Formula & Space group & Case & Functional & Remark & Result \\
\hline
the reactant complex of the gas-phase ligand exchange WO(CH3)F3 + Al(CH3)3 → WO(CH3)2F2 + Al(CH3)2F & - & singlet & ωB97M-V//ωB97X-D3(BJ) & not checked against measurements & relative enthalpy at 298 K (vs. separated reactants) -34.0 kJ/mol \\
decomposition of surface-bound CH3OH to surface-bound CH2OH and H on Mo(110) with 5.3 coadsorbed Cl atoms per nm² & - & 1.12 nm² cell & harmonic transition-state theory on r²SCAN+rVV10//rev-vdW-DF2 & the same calculation in rev-vdW-DF2 missed its lab check on clean surfaces' barriers; the layer rearranges into a higher form than its reference, and a lower one may exist; the barrier may be too high, as the path starts above the reactants' lowest state & base-10 logarithm of the per-site reverse rate constant in s⁻¹ at 300 °C and unit coverages 4.2 \\
Ga2O3 in the amorphous phase & - & metal with a share of the trapped electrons at an O vacancy (charge 0) & LAK ΔSCF on r²SCAN geometries & not checked against measurements; a learned potential made the glass; some sites include a lasting rearrangement of the glass & Ga 2p BE shift vs. the defect-free film's Ga mean (average of 62 Ga sites) -0.36 eV; min. ΔBE(Ga 2p) (62 Ga sites, vs. mean Ga BE of the defect-free film) -0.96 eV; Ga 2p core-level binding energy shift relative to the Ga average in the defect-free film (maximum over 62 sites where the atom is Ga) 0.29 eV; 1-standard-deviation spread of the Ga 2p XPS chemical shift over the 62 sites at which that atom is gallium 0.32 eV; mean Ga 2p binding energy of the 41 sites bound to 3 O minus that of all Ga atoms in the defect-free film -0.32 eV; mean Ga 2p binding energy of the 19 sites bound to 4 O minus that of all Ga atoms in the defect-free film -0.43 eV \\
activated complex in the gas-phase protolytic reaction between ReF6 and H2O2 that yields Re(OOH)F5 and HF & - & doublet path & ωB97X-D3(BJ) & - & imag. freq. (abs. value) 232 cm⁻¹; Hirshfeld fragment charge (first reactant) -0.10 e; net unpaired spin population on the atoms from the first reactant 0.99 \\
reaction Rh(MeCp)(chd)* → Rh(cyclo[CH2CHCHCHCHCH])(MeCp)* + H* on Rh(111) precovered with 1.3 (MeCp) per nm² & - & 1.57 nm² cell, chd: 1,3-cyclohexadiene & rev-vdW-DF2 & this method missed its lab check on clean surfaces' barriers; any barrier to entering the layer is left out & Ea,app (from the gas-phase reactant) -0.36 eV \\
tetragonal SrTiO3 & - & Os_Ti, net spin 2 μB at charge 0 and 1 μB at charge -1 & HISS & depends on the cell's size; may include a distortion of the host itself; such values missed their lab check & E_abs for electron photoemission to the conduction band from q = -1 (vertical) 1.45 eV; vertical emission energy for radiative capture of a hole by the defect in charge state -1 2.61 eV \\
ordered In0.25Al0.75P & P-43m & K_In, an ordered alloy & HSE06 hybrid DFT & - & nearest-neighbor K-P distance (charge state -1) 2.75 angstrom; potassium displacement from the lattice site in the -1 charge state 0.47 angstrom; nearest-neighbor K-P distance (charge state -2) 2.80 angstrom; potassium displacement from the lattice site in the -2 charge state 0.07 angstrom \\
ordered Hf0.5Zr0.5O2 & Pc & W_Hf, polar orthorhombic phase, Hf and Zr in alternate (001) planes, charge -1, spin 3/2, about C1 symmetry & HSE06 hybrid DFT & - & net spin magnetization summed over all Hf sites 0.04 electrons; net spin magnetization summed over all O sites 0.62 electrons; net spin magnetization summed over all W sites 2.20 electrons; net spin magnetization summed over all Zr sites 0.14 electrons \\